Calculated properties

[hybrid DFT (HSE06)] SrLu2HfO6 (R-3), +2% biaxial strain in the (0001) plane, other dimensions held: average electron effective mass = 0.43 mₑ
[DFT (PBEsol)] Ga3Al4As6Sb (Imm2): average electron effective mass = 0.08 mₑ
[hybrid DFT (HSE06)] Al2Se3S2 (Cm), +2% uniaxial strain along [010], other dimensions held: average electron effective mass = 0.63 mₑ
[DFT (r2SCAN)] In2Al3AsSb4 (Cm): average electron effective mass = 0.08 mₑ